Crystal; Symmetry; Theory; V/N [Å³/atom]
vanadium oxydifluoride; Imm2, no. 44; HSE06+D3; 12.3